MoRu₂Ni₂(110) slab (#107), 3.7 Å slab / v2-sregTM / vacuum work function: 4.8 eV
Sr₂MgSn(110) slab (#225), 11.3 Å slab / HISS (remark: doubtful) / vacuum work function: 2.8 eV
Zr₃Al₂(100) slab (#136), 3.8 Å slab / DFT-PBEsol / vacuum work function: 3.9 eV
Ba₂RhNi₂(11-20) slab (#166), 8.5 Å slab / DFT-PBEsol / vacuum work function: 2.6 eV